First-principles data

Within GGA-PBE, tetragonal magnesium orthotitanate (P4122, tetragonal) (-3% isotropic strain within the (001) plane) is found to have a reciprocal of the direction-averaged inverse hole effective mass of 1.797 m_0.

HfTi2VO8 (Cmmm) was studied in GGA-PBEsol, where its mean atomic volume equals 10.7 Å³/atom.

tetragonal SrAl2PbO6 (strontium aluminum lead oxide) (P4/mmm, tetragonal) (at 3 gigapascals) was studied in r²SCAN, where its density of states within about 0.2 eV of the Fermi energy equals 0.470 states/eV per atom.

Within PBE+D3(BJ), Sn2ZnO3 (Cmm2) (at 6 GPa) is found to have a mean atomic volume of 14.7 Å³/atom.